Simulation summary

triclinic C11H9Cl2N3O (space group #2) by r2SCAN+rVV10 -> formation energy relative to the convex hull 343 meV per atom, E_coh per atom 4.93 eV atom⁻¹, mass density 1.59 g/cm³
monoclinic Y4RuSn (space group #15) by DFT-r2SCAN -> ρλ along the worst axis 53.5 ×10⁻¹⁶ Ω m², spin polarisation of the current -7 %
C4H6S4 (space group P21/c) by DFT-HSE06 -> calculated direct gap E_g^dir 1.92 eV, calculated E_g (with SOC) 1.79 eV
monoclinic CdTeO4 (space group #13) by DFT-r2SCAN -> volume 12.8 A^3/atom
monoclinic Tl2VBr6 (space group #12) by r2SCAN+U+rVV10 -> electron effective mass 1.40 mₑ
orthorhombic CaLaPtAg (space group #38) by DFT-r2SCAN -> mean net atomic charge of Ca from Bader analysis 1.37 e, mean net atomic charge of La from Bader analysis 1.45 e, mean net atomic charge of Pt from Bader analysis -1.70 e, mean net atomic charge of Ag from Bader analysis -1.12 e
tetragonal HgInBr (space group #129) by r2SCAN+rVV10 -> mean net atomic charge of Hg from Bader analysis -0.05 e, mean net atomic charge of In from Bader analysis 0.73 e, mean net atomic charge of Br from Bader analysis -0.67 e
tetragonal YbRuRhGe2 (space group #119) by DFT-r2SCAN -> volume-normalized absorption cross section of a small nanosphere in water (400–700 nm) 17 μm²/μm³, volume-normalized absorption cross section of a small nanosphere in water (700–1350 nm) 7.1 μm²/μm³
orthorhombic ThH2Po (space group #59) by DFT-r2SCAN -> average Bader volume per Th atom 21.2 Å^3, average Bader volume per H atom 6.9 Å^3, average Bader volume per Po atom 35.5 Å^3
tetragonal Y2Pd5Si2 (space group #123) by DFT-r2SCAN (remark: metallic, and in good metals electrons carry most of the heat) -> B/G 2.42, longitudinal sound velocity v_L 5.12 km s⁻¹, shear wave velocity 2.64 km s⁻¹, average elastic wave velocity v_m 2.96 km s⁻¹, Θ_D 342 K, minimum lattice thermal conductivity 0.87 W/(m K)
V2Ga2Al7 (space group C2/m) by DFT-r2SCAN -> elastic modulus c11 160 GPa, elastic modulus c12 66.3 GPa, elastic modulus c13 68.0 GPa, elastic modulus c22 192 GPa, elastic modulus c23 57.0 GPa, elastic modulus c33 204 GPa
monoclinic Bi3GaO6 (space group #14) by DFT-r2SCAN -> average Bader volume per Bi atom 17.6 Å^3, average Bader volume per Ga atom 7.3 Å^3, average Bader volume per O atom 13.1 Å^3
orthorhombic Fe3Ni2Ir (space group #65) by DFT-r2SCAN -> unsigned on-site spin magnetic moment (Fe, w/ SOC) 2.97 Bohr magnetons
BaPt5Ga3 (space group Cmcm) by DFT-r2SCAN -> ΔH_f -0.77 eV atom⁻¹
monoclinic Pd2Au6Bi (space group #12) by DFT-r2SCAN -> CIELAB lightness L* 81, a* (CIELAB colour) 1, CIE b* 4, CIELAB chroma C* 4
trigonal LaAuAs (space group #156) by DFT-r2SCAN -> electric field gradient V_zz at La 5.72 ×10²¹ V/m², quadrupole asymmetry parameter for lanthanum 0.00, magnitude of e²qQ/h at the La site 28.5 MHz, highest pure quadrupole resonance frequency of lanthanum 6.10 MHz, electric field gradient V_zz at As -10.6 ×10²¹ V/m², quadrupole asymmetry parameter for arsenic 0.00
Ti3MoZn2 (space group Cmmm) by DFT-r2SCAN -> ε″ (interband, 3 eV) 19, ε″ (interband, 5 eV) 7.8
hexagonal ordered Ga0.75Al0.25Se (space group #186) by r2SCAN+rVV10 -> electron effective mass 0.49 mₑ
trigonal Sc3Cu2Ga (space group #164) by DFT-r2SCAN -> plasma frequency 3.69 eV, RMS Fermi velocity 3.66 ×10⁵ m/s, figure of merit ρ_0λ 14.0 ×10⁻¹⁶ Ω m², plasma frequency along the direction where it is lowest 3.55 eV, plasma frequency along the direction where it is highest 3.76 eV, ρ_0λ along the best axis 13.6 ×10⁻¹⁶ Ω m²
Y3IrPtIn3 (space group P-6) by DFT-r2SCAN -> real part ε_1 of the complex permittivity for 633 nm light -4.3, imaginary part of the relative permittivity at 633 nm 17
tetragonal Y3Ru2Pt (space group #123) by DFT-r2SCAN -> elastic modulus c11 213 GPa, elastic modulus c12 76.3 GPa, elastic modulus c13 76.2 GPa, elastic modulus c33 206 GPa, elastic modulus c44 42.0 GPa, elastic modulus c66 45.4 GPa
EuGa2(SeO3)4 (space group P2/m) by DFT-r2SCAN -> shortest Se–O distance 1.68 Å, shortest Ga–O distance 1.97 Å, shortest Eu–O distance 2.60 Å
Y2Ni2Ge3 (space group Cmcm) by DFT-r2SCAN -> shortest Ni–Ge distance 2.44 Å, shortest Y–Ni distance 2.84 Å, shortest Y–Ge distance 2.92 Å
Ca2Ag2In (space group Immm) by DFT-r2SCAN -> ρλ along the worst axis 28.0 ×10⁻¹⁶ Ω m²
Fe3Si (space group I4/mmm) by DFT-r2SCAN -> ε″ (interband, 3 eV) 12, ε″ (interband, 5 eV) 7.3
orthorhombic Ca2Zn5Si (space group #63) by DFT-r2SCAN -> real part ε_1 of the complex permittivity for 633 nm light -2.4, imaginary part of the relative permittivity at 633 nm 16
monoclinic NaSi2P3 (space group #5) by DFT-r2SCAN -> average Bader volume per Na atom 10.5 Å^3, average Bader volume per Si atom 8.8 Å^3, average Bader volume per P atom 32.3 Å^3
tetragonal Tm2Fe3Si5 (space group #128) by DFT-r2SCAN -> total moment (4f moments not included) 0.00 μB per formula unit
tetragonal Rb2Hg2SnI4 (space group #139) by r2SCAN+rVV10 -> real part ε_1 of the complex permittivity for 633 nm light 6.2, imaginary part of the relative permittivity at 633 nm 3.3
orthorhombic Mg2ZrPd (space group #63) by DFT-r2SCAN -> ε″ (interband, 0.5 eV) 66, ε″ (interband, 0.75 eV) 43, ε″ (interband, 1 eV) 41, ε″ (interband, 1.25 eV) 39, ε″ (interband, 1.5 eV) 33, ε″ (interband, 2 eV) 18
orthorhombic Ni5Ir2Zn (space group #42) by DFT-r2SCAN -> nickel 3d occupation number per atom 8.8, occupied Ni 3d band centre relative to E_F -2.12 eV, iridium 5d occupation number per atom 8.1, occupied Ir 5d band centre relative to E_F -3.67 eV, zinc 3d occupation number per atom 10, occupied Zn 3d band centre relative to E_F -7.45 eV
rhombohedral Ca3Cu7Al2 (space group #166) by DFT-r2SCAN -> Ca 3d PDOS at E_F (states/eV/Ca atom) 0.47, Cu 3d PDOS at E_F (states/eV/Cu atom) 0.075, Al 3p PDOS at E_F (states/eV/Al atom) 0.38